Simulation summary

* Si dangling bond (backed by two C and one N) with an added F near the nitrided SiO2/4H-SiC(11-20) interface, 0.7 Å on the 4H-SiC side of interface 2: r2SCAN (remark: one site in one model; the site was built around H, so may be tight; a lower structure may be missing; not checked against measurements) F trapping energy relative to the F interstitial 6.8 Å into 4H-SiC (positive = bound), EF = EV of 4H-SiC 6.02 eV, energy gained by moving F from an interstitial site 6.8 Å into 4H-SiC to the bound site, EF at the gap centre of 4H-SiC 6.73 eV, dissociation energy to interstitial F 6.8 Å inside the 4H-SiC, Fermi level at the bottom of the 4H-SiC conduction band 5.20 eV